r2SCAN on HSE06 geometries gives C on N's site next to Ga on Al's site in wurtzite AlN (P63mc) (charge +1, spin 1, about C1 symmetry, nucleus: Al with 3 N at 1.85 to 1.89 Å and 1 C at 1.98 Å, 1.98 Å from the atom with the most spin) (remark: the isotropic part lacks core polarization) an isotropic hyperfine parameter a for ²⁷Al of -21.1 MHz and a ²⁷Al dipolar hyperfine coupling b (A_∥ = a_iso + 2b) of 1.88 MHz.
r2SCAN on HSE06 geometries gives the complex formed by fluorine at the oxygen position and zirconium at the aluminum position in sapphire (Al2O3) (charge -1, spin 1/2, about C1 symmetry, nucleus: Al with 5 O at 1.81 to 2.06 Å, 2.67 Å from the atom with the most spin) (remark: the isotropic part lacks core polarization) an isotropic hyperfine parameter a for ²⁷Al of 147 MHz and a ²⁷Al dipolar hyperfine coupling b (A_∥ = a_iso + 2b) of 10.4 MHz.